We ran r2SCAN+rVV10 on Ho6RhBi2 in P-62m and found that its net magnetisation without the 4f contribution is 3.13 μB per formula unit, its magnetisation excluding the 4f contribution is 0.15 T and its spin polarization P at EF (%, excl. 4f moments) is 6.
We ran r2SCAN on TlPm(SeO3)2 in C2/c and found that its conduction-band effective mass 6° off the bc-plane normal is 1.1 mₑ, its me*[010] is 1.1 mₑ and its electron effective mass along a direction 6° from [001] is 2.4 mₑ.